Calculated properties

interstitial H near the polar-face SiO₂/4H-SiC interfaces, model 3, SiO₂/4H-SiC interface 1 (Si face, (0001)), 4.9 Å into the 4H-SiC, bonded to 1 C and 1 Si for q = +1, to 3 Si for q = -1 by HSE06 (remark: one site in one model; a metastable level; this method missed its lab check) => Fermi level above the 4H-SiC VBM at which charge states +1 and 0 have equal formation energy 2.43 eV, +1/0 ionization level below the CBM of 4H-SiC 0.70 eV, Et − Ev (+1/0), a-SiO₂ 4.89 eV, separation between the amorphous SiO₂ conduction-band edge and the +1/0 trap level, EC − Et 2.59 eV, Fermi level above the 4H-SiC VBM at which charge states 0 and -1 have equal formation energy 1.24 eV, 0/-1 ionization level below the CBM of 4H-SiC 1.90 eV
O vacancy with added F near the interface of Al₂O₃ on the (0001) face of 4H-SiC, 0.8 Å into a-Al₂O₃ from interface 1, Al₂O₃/4H-SiC(0001) (Si face) by HISS (remark: one site in one model; a metastable level in HSE06; includes a wider rearrangement of the stack; the same calculation in HSE06 missed its lab check) => Fermi level above the 4H-SiC VBM at which charge states 0 and -1 have equal formation energy 2.61 eV